First-principles data

r2SCAN+rVV10 predicts that the band of the O-H stretch of hydrogen-bonded OH bonded to Si (one mode per cell) at the reacting site before the step Hf-O-H* + Ti(OMe)4 → Hf-O-Ti(OMe)3* + MeOH (earlier: HfCl4 binds at O-H and loses Cl as HCl, then H2O replaces the grafted group's Cl with OH, releasing HCl (three times)) on (101)-oriented alpha-cristobalite SiO2 with 4.9 Q3 Si-OH surface sites per nm² (1.6 nm² cell) has an average interatomic distance in the bonds that stretch of 0.982 Å, a bond-parallel Cartesian force constant k∥ between the two bonded atoms of 39.9 eV/Å² and a H-bond length d(H···O) of 1.77 Å.